DFT (r2SCAN) predicts that the (11-20) surface of Ti4BiN2S (P-6m2) (6.4 Å film) has a near-Fermi-level density of states (DOS, window half-width ≈ 0.2 eV) of 0.620 states/eV per atom.
rVV10 gives Sn2ZnO3 (Pmmn) a lowest optical phonon frequency at Γ (imaginary shown as negative) of 34.01 cm^-1.
DFT (LDA) predicts that a neutral Cu vacancy (next to 10 Cu) in CaCu11Si (P-1) (26-atom cell) has a near-Fermi-level density of states (DOS, window half-width ≈ 0.4 eV) of 0.321 states/eV per atom.
LDA (VWN) gives SrCu3 (R-3m) a near-Fermi-level density of states (DOS, window half-width ≈ 0.2 eV) of 0.402 states/eV per atom and an average Fermi velocity of 6.476 10⁵ m/s.
MACE-MPA-0 (machine-learned potential) predicts that Hf₅Pd₃ (P4/mmm, no. 123) has a modulus of rigidity (Hill average) of 50.29 GPa, an isotropic Young's modulus in the Voigt–Reuss–Hill (VRH) scheme of 135.1 GPa, a C11 of 214.5 GPa, a C12 of 88.69 GPa, a C13 of 129.8 GPa and a C33 of 171.1 GPa.
BEEF-vdW gives a Sc dopant on an Y site (next to 12 Ni and 4 Y) in Y₃Ni₈Ag (R3m, no. 160) (1 in 9) a near-Fermi-level density of states (DOS, window half-width ≈ 0.4 eV) of 0.851 states/eV per atom.
hybrid DFT (HSE06) gives the (112̄0) face of B₂PSb (R3m, no. 160) (3.5 Å film) a computed E_g (direct) of 1.968 eV.
hybrid DFT (HSE06) gives PuOF (P4/nmm, no. 129) a max. atomic spin moment m_s of 4.959 μ_B.